Calculated properties

| Compound | Symmetry | Functional | Result |
|---|---|---|---|
| tetragonal TlSe | I4/mcm | r²SCAN | heavier-carrier mean m* 0.52 m0 |
| KTe2O6 | No. 12 | r²SCAN | heavier-carrier mean m* 5.49 m0; heavier-to-lighter carrier mean effective mass ratio 4.50 |
| RbNbS3 | Cmc21 | r2SCAN+rVV10 | heavier-carrier mean m* 1.58 m0 |
| GaSi3P | No. 31 | r²SCAN | heavier-carrier mean m* 0.37 m0 |
| CdZnSi2Sb4 | I-4 | r2SCAN+rVV10 | heavier-carrier mean m* 0.30 m0 |